According to r2SCAN+rVV10, the reaction Si-O + NH3 → Si-NH2 + H-O of one molecule with one Si-O bond in TiSi₂O₆ in the amorphous state (at one 1.64 Å bond picked for a low transition state, with the attacked Si bonded to 4 O, and the leaving O to 1 Si and 1 Ti at an angle of 140° to the bond, in the product) (remark: a learned potential made the glass) has an atoms-in-molecules (AIM) charge on the Si undergoing attack of 3.22 e, a Bader charge on the leaving O atom of -1.14 e, a Bader charge q of the N from the incoming molecule of -1.61 e and a transferred-H Bader charge of 0.65 e.

At the r2SCAN+rVV10 level, the reaction Si-C + HCl → Si-Cl + H-C of one molecule with one Si-C bond in amorphous SiOCN with 11% H (modelled as Si40O40N18C10H14) (at one 1.98 Å bond picked for a low product, with the attacked Si bonded to 2 O, 1 N and 1 C, and the leaving C to 2 H and 2 Si at angles of 97°, 109° and 140° to the bond, before the molecule comes) (remark: the glass is a bond-switching model) shows an atoms-in-molecules (AIM) charge on the Si undergoing attack of 3.04 e and a Bader charge on the leaving C atom of -1.33 e.

According to r2SCAN+rVV10, the reaction Si-O + CH3OH → Si-OCH3 + H-O of one molecule with one Si-O bond in bridged organosilica glass (SiCOH) with 25% CH₂ and 75% O bridges (simulated as Si₃₂C₁₆O₄₈H₃₂) (at one 1.62 Å bond picked as typical, with the attacked Si bonded to 3 O and 1 C, and the leaving O to 2 Si at an angle of 133° to the bond, with the molecule beside it, before it reacts) (remark: the glass is a bond-switching model) has an atoms-in-molecules (AIM) charge on the Si undergoing attack of 3.15 e, a Bader charge on the leaving O atom of -1.64 e, a Bader charge q of the O from the incoming molecule of -1.19 e and a transferred-H Bader charge of 0.61 e.

According to r2SCAN+rVV10, the reaction Si-OH + H2S → Si-SH + H2O of one molecule with one Si-OH bond in SiO₂ glass with six Si atoms per OH group (represented by Si₃₆O₇₅H₆) (at one 1.61 Å bond picked as typical, with the attacked Si bonded to 4 O, and the leaving O to 1 H and 1 Si at an angle of 117° to the bond, before the molecule comes) (remark: the glass is a bond-switching model) has an atoms-in-molecules (AIM) charge on the Si undergoing attack of 3.26 e and a Bader charge on the leaving O atom of -1.47 e.

At the r2SCAN+rVV10 level, the reaction Si-H + NH3 → Si-NH2 + H2 of one molecule with one Si-H bond in amorphous Si:H at 10 at.% H concentration (cell composition H₁₂Si₁₀₈) (at one 1.5 Å bond picked as typical, with the attacked Si bonded to H at 1.50, Si at 2.33, Si at 2.35 and Si at 2.48 Å, and the leaving H to 1 Si, at the transition state) (remark: a learned potential made the glass; the highest of 2 saddles) shows an atoms-in-molecules (AIM) charge on the Si undergoing attack of 0.52 e, a Bader charge on the leaving H atom of -0.41 e, a Bader charge q of the N from the incoming molecule of -1.50 e and a transferred-H Bader charge of 0.33 e.

At the r2SCAN+rVV10 level, the reaction Si-N + H2 → Si-H + H-N of one molecule with one Si-N bond in amorphous Si4O5N2 (at one 1.71 Å bond picked as typical, with the attacked Si bonded to 1 O and 3 N, and the leaving N to 3 Si at angles of 113° and 119° to the bond, at the transition state) (remark: a learned potential made the glass; the attacked bond doesn't fully break) shows an atoms-in-molecules (AIM) charge on the Si undergoing attack of 3.10 e, a Bader charge on the leaving N atom of -2.15 e, a Bader charge q of the attacking H from the incoming molecule of -0.58 e and a transferred-H Bader charge of 0.41 e.

At the r2SCAN+rVV10 level, the reaction Si-O + H2S → Si-SH + H-O of one molecule with one Si-O bond in organosilicate glass (SiCOH) with one methyl group to three Si (modelled as Si30C10O55H30) (at one 1.62 Å bond picked for a low transition state, with the attacked Si bonded to 4 O, and the leaving O to 2 Si at an angle of 122° to the bond, before the molecule comes) (remark: the glass is a bond-switching model) shows an atoms-in-molecules (AIM) charge on the Si undergoing attack of 3.26 e and a Bader charge on the leaving O atom of -1.63 e.

At the r2SCAN+rVV10 level, the reaction Si-C + HBr → Si-Br + H-C of one molecule with one Si-C bond in amorphous Si₄₂C₁₀O₆₄ cell representing H-free SiOC with 9 at.% C (at one 1.88 Å bond picked for a low transition state, with the attacked Si bonded to 2 O and 2 C, and the leaving C to 4 Si at angles of 87°, 109° and 139° to the bond, with the molecule beside it, before it reacts) (remark: the glass is a bond-switching model) shows an atoms-in-molecules (AIM) charge on the Si undergoing attack of 3.02 e, a Bader charge on the leaving C atom of -2.75 e, a Bader charge q of the Br from the incoming molecule of -0.17 e and a transferred-H Bader charge of 0.18 e.

At the r2SCAN+rVV10 level, the reaction Si-O + HBr → Si-Br + H-O of one molecule with one Si-O bond in La₂Si₂O₇ in the amorphous state (at one 1.7 Å bond picked for a low product, with the attacked Si bonded to 4 O, and the leaving O to 2 Si at an angle of 140° to the bond, in the product) (remark: a learned potential made the glass; other bonds change too; the molecule splits at another bond first) shows an atoms-in-molecules (AIM) charge on the Si undergoing attack of 3.07 e, a Bader charge on the leaving O atom of -1.53 e, a Bader charge q of the Br from the incoming molecule of -0.71 e and a transferred-H Bader charge of 0.68 e.